Zr on In's site in wurtzite InN [P63mc] (charge +1, no free-carrier scattering, averaged over directions) was studied in PBEsol (partly with r2SCAN force constants) + T-matrix and Boltzmann transport (remark: the same calculation in r2SCAN missed its lab check on dopants that give free carriers; the defect's scattering is probably a little low; the host's gap nearly or wholly closes in this functional), where its threshold defect concentration (lowering the lattice thermal conductivity at 300 K by 10%) equals 1.9e+19 cm⁻³ and its threshold defect concentration (lowering the lattice thermal conductivity at 300 K by 50%) equals 3.8e+20 cm⁻³.